When In0.5Al0.5As0.5Sb0.5/GaSb on GaSb(001) is calculated with HSE06+SOC, the electron barrier from the first layer into the second is 0.057 eV, the hole barrier from the first layer into the second is -0.501 eV, the theoretical first layer's gap is 1.034 eV and the theoretical second layer's gap is 0.589 eV.
We ran r²SCAN+rVV10 with HSE06 band edges on Fm-3m SnF3(111) on R-3m SrCN2(01-12) and found that its valence offset (film less substrate) is -1.98 eV and its conduction offset (film less substrate) is -2.42 eV.
We ran r²SCAN+rVV10 on Fd-3m C(110) on P-3m1 SrZn2P2(0001) and found that its shortest distance across is 1.96 Å.
We ran DFT (r2SCAN) on the TiAl2/6H-SiC (0001) contact and found that its interface energy is 1.65 J/m².
When the Nb4N5/c-BN (001) contact is calculated with DFT (r2SCAN), the interface energy is 3.33 J/m².
When monolayer BiOBr on Pt(111) is calculated with r²SCAN+rVV10 with HSE06 band edges (remark: this method failed a lab check: a barrier's change between two contacts, against spectra), the hole barrier is 2.952 eV.
We ran r²SCAN+rVV10 on P4/mbm Hf3Ge2(100) on Fm-3m Cu(100) and found that its work of separation is 3.24 J/m², its shortest distance across is 2.42 Å and its contact potential is -1.19 eV.
When Fd-3m Si (110) on top of F-43m ZnS (110) is calculated with r²SCAN+rVV10 with HSE06 band edges (remark: this method missed its lab check), the conduction offset (film less substrate) is -0.60 eV.
We ran r²SCAN+rVV10 on I-42d CdSnP2 (110) on top of F-43m AlAs (110) (remark: not checked against measurements) and found that its valence offset (film less substrate) is 0.22 eV and its conduction offset (film less substrate) is -0.61 eV.
We ran r²SCAN+rVV10 on R-3m RbTbSe2 (0001) on a P42/mbc SeO2 (100) substrate and found that its work of separation is 0.60 J/m², its shortest distance across is 2.77 Å and its interface dipole is -4.54 eV.
When I-42d CuAlSe2 (110) covered by P63/mmc AuSn (10-11) is calculated with r²SCAN+rVV10 with HSE06 band edges (remark: this method failed a lab check: a barrier's change between two metals on one substrate), the electron barrier is 1.29 eV and the hole barrier is 1.02 eV.
We ran r²SCAN with HSE06 band edges on a-ZrO2 covered by crystalline HfZrN2, with 2 interfacial O atoms per nm² (remark: a learned potential made the glass; doubtful) and found that its hole barrier is 4.143 eV.
We ran r²SCAN+rVV10 on Pnma SrRuO3(010) on P-4m2 InGaP2(001) [zincblende (100)] (remark: this method failed a lab check: work of separation) and found that its work of separation is 2.04 J/m².
We ran r²SCAN+rVV10 with HSE06 band edges on R-3m MgCN2 (01-12) covered by C2/m CuAl (10-1) (remark: this method failed a lab check: a barrier's change between two metals on one substrate) and found that its electron barrier is 1.54 eV and its hole barrier is 3.48 eV.
When monolayer Mo0.75W0.25S2 stacked on monolayer MoTeSe is calculated with HSE06 with r²SCAN's spin-orbit shift, the theoretical lower sheet's gap is 1.592 eV and the theoretical upper sheet's gap is 2.064 eV.
When Ge/Zn0.3125Mg0.6875S0.8125Te0.1875 on Ge(110) is calculated with HSE06+SOC, the hole barrier from the first layer into the second is 1.829 eV, the theoretical first layer's gap is 0.716 eV and the theoretical second layer's gap is 2.948 eV.